Simulation summary

[hybrid DFT (HSE06)] Mg2PbSnS4 [P2/m]: computed band-gap energy = 1.1 eV